Computed values

- MgZrNi4 (space group F-43m): r2SCAN mass per unit volume 7.39 g cm⁻³, energy above the lowest-energy combination of other phases -36 meV atom⁻¹, cohesive energy 4.72 eV atom⁻¹, D(E$_{F}$) 0.49 per eV per atom
- Si1 W2 (space group I4/mcm): r2SCAN mass per unit volume 15.20 g cm⁻³, energy above the lowest-energy combination of other phases 21 meV atom⁻¹, cohesive energy 7.00 eV atom⁻¹, D(E$_{F}$) 0.54 per eV per atom
- In7 Pd8 Zr1 (space group Pm$\bar{3}$m): r2SCAN mass per unit volume 10.29 g cm⁻³, energy above the lowest-energy combination of other phases 33 meV atom⁻¹, cohesive energy 4.05 eV atom⁻¹, D(E$_{F}$) 0.38 per eV per atom
- B1 Cu1 Hg2 S4 (space group I$\bar{4}$): r2SCAN mass per unit volume 6.52 g cm⁻³, energy above the lowest-energy combination of other phases 34 meV atom⁻¹, cohesive energy 3.16 eV atom⁻¹
- Ge1 Ru2 V2 (space group R$\bar{3}$m): r2SCAN mass per unit volume 9.44 g cm⁻³, energy above the lowest-energy combination of other phases 6 meV atom⁻¹, cohesive energy 5.58 eV atom⁻¹, D(E$_{F}$) 0.44 per eV per atom
- C3 Ga2 V5 (space group R$\bar{3}$m): r2SCAN mass per unit volume 6.38 g cm⁻³, energy above the lowest-energy combination of other phases -1 meV atom⁻¹, cohesive energy 5.78 eV atom⁻¹, D(E$_{F}$) 0.51 per eV per atom
- Ba2 O6 Se1 Sr1 (space group Fm$\bar{3}$m): r2SCAN mass per unit volume 6.07 g cm⁻³, energy above the lowest-energy combination of other phases -46 meV atom⁻¹, cohesive energy 4.86 eV atom⁻¹
- GaTiTaO6 (space group P42nm): r2SCAN mass per unit volume 6.81 g cm⁻³, energy above the lowest-energy combination of other phases 24 meV atom⁻¹, cohesive energy 6.49 eV atom⁻¹
- Sc2ZrAg (space group Fm-3m): LDA mass per unit volume 6.05 g cm⁻³, energy above the lowest-energy combination of other phases 250 meV atom⁻¹, D(E$_{F}$) 1.49 per eV per atom
- Ga1 Tb3 Te2 (space group C2/m): r2SCAN mass per unit volume 7.75 g cm⁻³, energy above the lowest-energy combination of other phases 13 meV atom⁻¹, D(E$_{F}$) 0.23 per eV per atom
- Ba3CrO6 (space group Cmc21): r2SCAN mass per unit volume 4.60 g cm⁻³, energy above the lowest-energy combination of other phases 18 meV atom⁻¹, cohesive energy 5.28 eV atom⁻¹
- K2 O9 Si3 Ti1 (space group R3): r2SCAN mass per unit volume 2.73 g cm⁻³, energy above the lowest-energy combination of other phases 5 meV atom⁻¹, cohesive energy 6.03 eV atom⁻¹
- Al2 O4 Sr1 (space group P2$_{1}$/c): r2SCAN mass per unit volume 3.60 g cm⁻³, energy above the lowest-energy combination of other phases -9 meV atom⁻¹, cohesive energy 6.23 eV atom⁻¹
- O6 Sr1 W2 (space group C2/m): r2SCAN+U mass per unit volume 7.07 g cm⁻³, energy above the lowest-energy combination of other phases 80 meV atom⁻¹
- O4 Sb1 Y1 (space group P$\bar{1}$): r2SCAN mass per unit volume 6.07 g cm⁻³, energy above the lowest-energy combination of other phases -62 meV atom⁻¹, cohesive energy 5.60 eV atom⁻¹
- Ga3 Pd5 (space group Pbam): r2SCAN mass per unit volume 10.57 g cm⁻³, energy above the lowest-energy combination of other phases 13 meV atom⁻¹, cohesive energy 4.26 eV atom⁻¹, D(E$_{F}$) 0.39 per eV per atom
- F7 Sc1 Sr2 (space group P2$_{1}$/c): r2SCAN mass per unit volume 4.31 g cm⁻³, energy above the lowest-energy combination of other phases -28 meV atom⁻¹, cohesive energy 5.65 eV atom⁻¹
- Cu1 Ga1 Mg2 Te4 (space group I$\bar{4}$2m): r2SCAN+rVV10 mass per unit volume 4.78 g cm⁻³, energy above the lowest-energy combination of other phases 41 meV atom⁻¹, cohesive energy 3.24 eV atom⁻¹
- Fe13 Pt3 (space group Amm2): r2SCAN mass per unit volume 10.76 g cm⁻³, energy above the lowest-energy combination of other phases 33 meV atom⁻¹, cohesive energy 4.99 eV atom⁻¹, D(E$_{F}$) 0.53 per eV per atom
- Mg2 Ni3 Sn2 (space group R3m): PBEsol mass per unit volume 6.93 g cm⁻³, energy above the lowest-energy combination of other phases -20 meV atom⁻¹, D(E$_{F}$) 0.50 per eV per atom
- O1 Pb1 Ti3 (space group Cmcm): revTPSS mass per unit volume 7.99 g cm⁻³, D(E$_{F}$) 0.83 per eV per atom
- P1 Sc2 Sn1 (space group R$\bar{3}$m): r2SCAN mass per unit volume 4.58 g cm⁻³, energy above the lowest-energy combination of other phases 31 meV atom⁻¹, cohesive energy 4.84 eV atom⁻¹, D(E$_{F}$) 0.36 per eV per atom
- corundum-type In$_{2}$S$_{3}$: r2SCAN+rVV10 mass per unit volume 4.91 g cm⁻³, energy above the lowest-energy combination of other phases 9 meV atom⁻¹, cohesive energy 3.67 eV atom⁻¹ [experiment: In2S3 (I41/amd): cohesive energy 3.45 eV per atom (heats of formation); In2S3 (β, I41/amd): density 4.63 g/cm³ (300 K)]
- B6 Sc2 Ta1 (space group P6/mmm): r2SCAN mass per unit volume 6.44 g cm⁻³, cohesive energy 6.83 eV atom⁻¹, D(E$_{F}$) 0.167 per eV per atom